DFT results

r2SCAN+D4 predicts that BaLaCuSe4 [I4mm] has a density of states within about 0.2 eV of the Fermi level of 0.258 states/eV per atom.

GGA-PBEsol predicts that orthorhombic Ag₂HgSnSe₂Te₂ [Fmm2] has a volume of 30.0 Å³/atom.

GGA-PBEsol gives Ga2Se5 [I4/m] a formation energy of -0.39 eV/atom.

r²SCAN predicts that rhombohedral BaRh₂Zn intermetallic [R3̄m] has a formation energy of -0.36 eV/atom.

DD-PBE0 predicts that FrMnCl3 [P63/mmc] (remark: not the ground state) has a calculated band gap of 6.19 eV.

HSE gives Nb8AsP7 [Cmm2] (remark: without LO-TO splitting) a highest zone-center phonon frequency of 408 cm-1.

PET-OMat-S (machine-learned potential) predicts that CsRb2TlCl4 [P2/m] has a bulk modulus of 14 GPa.

PET-MAD-S 1.6 (machine-learned potential) gives MgIn2Se4 [I-42m] (-0.8% biaxial strain in the (110) plane) a lowest optical phonon at the zone centre (negative if imaginary) of 66.31 cm⁻¹.

r2SCAN+D3(BJ) gives monoclinic ScSb₃Se₂Te₄ [Pm] a calculated band gap of 0.76 eV.

r²SCAN predicts that RuPtP [F-43m] has a volume of 14.4 Å³/atom.

DFT-LDA gives tetragonal In₄NPSb₂ [I4̄] a formation energy of -0.07 eV/atom.

GGA-PBEsol predicts that orthorhombic barium calcium molybdenum oxide BaCaMo₄O₈ [Amm2] has a bulk modulus of 203 GPa.

r²SCAN gives rhombohedral Cd₃Zn₂S₄Te [R3m] a lattice constant a of 4.121 Å, a lattice constant c of 50.56 Å, a density of 4.850 g/cm³ and a mean distance to the nearest neighbour of 2.457 Å.

GGA-PBEsol predicts that Fe8Co2SnSi [I4/mmm] has a net magnetic moment of 1.59 μB/atom.

HSE predicts that orthorhombic Ni₂CuAl₃ intermetallic [Cmmm] (at 5 GPa) has a lowest optical phonon at the zone centre (negative if imaginary) of 83.76 cm⁻¹.

r²SCAN gives cubic HfPtCuIn intermetallic [F4̄3m] a density of 13.54 g/cm³, a mean distance to the nearest neighbour of 2.802 Å, a lattice constant a of 6.470 Å and a mean distance from the Pt site to its 8 nearest neighbours of 2.802 Å.

vdW-DF3-opt1 gives rhombohedral Re₄S₄TeSe₃ [R3m] a formation energy of -0.54 eV/atom.

PET-OMAD-S (machine-learned potential) predicts that trigonal GaAlNP [P3m1] has a volume of 15.1 Å³/atom.

rVV10 gives Sb2N4SeS3 [Cm] a bulk modulus of 17 GPa.

GGA-PBEsol gives monoclinic Sr₂SiGeO₆ [P2₁] a transverse speed of sound in a polycrystal of 2.697 km/s and an elastic Debye temperature of 367.4 K.

RS-DDH gives rhombohedral actinium potassium selenide AcKSe₂ [R3̄m] (-1% biaxial strain in the (0001) plane) a calculated band gap of 3.80 eV.

AM05 gives tetragonal Y₂NBi [P4/nmm] (+1% biaxial strain in the (110) plane) a density of states within about 0.2 eV of the Fermi level of 0.111 states/eV per atom, an energy relative to the unstrained cell of 2.526 meV/atom and a mean in-plane stress, positive in tension of 1.749 GPa.

HSE gives monoclinic Pb₄GeSn₃ [P2] (remark: without LO-TO splitting) a highest zone-center phonon frequency of 192 cm-1.

GGA-PBEsol gives tetragonal B₄PAsSb₂ [I4̄2m] a volume of 15.0 Å³/atom.